Calculated properties

DFT (PBE) predicts that the (010) CoPtSi2 surface (Pmc2_1, #26) (d_slab = 5.9 Å) has a workfunction of 4.5 eV.

DFT-LDA gives Mg4CdO5 (Immm) an a-axis length of 3.006 Å, a unit-cell parameter b of 4.311 Å, a lattice parameter c of 15.22 Å, a density of 4.877 g/cm3, a mean nearest-neighbor separation of 2.079 Å and a minimum distance between any two atoms of 2.036 Å.

WC predicts that the (110) TaVC2 surface (P4/mmm, #123) (d_slab = 10.8 Å) (remark: doubtful: it includes the strain energy of another functional's geometry) has a surface formation energy of 1.7 J/m2.

DFT-LDA predicts that a free-standing 2D crystal of boron arsenide (P6_3/mmc, #194) (layer count 5) (remark: doubtful: differences from other cells or methods may come from unequal k-meshes, smearings or other settings) has a cleavage energy of 0.1 J/m2.

DFT (PBE) gives a free-standing 2D crystal of Sn2ZrPtS4Se4 a CBM depth below vacuum of 5.4 eV.

DFT (PBE) gives a neutral Zn vacancy (site 1 of 4) in MgCdZn4O6 (P3m1) (36-atom cell) a mean outward displacement of first-shell atoms from the defect site of 0.310 Å and a maximum host-atom displacement of 0.400 Å.

DFT (PBEsol) gives MgCd2S3 (Cm, #8) (remark: doubtful: it relaxed to a cell whose proportions differ from the given one's by over 8%) a volume of 24 Å³/atom.

DFT (PBEsol) gives the (11-20) surface of MoP (P-6m2) (4.8 Å film) a surface formation energy of 2.6 J/m2.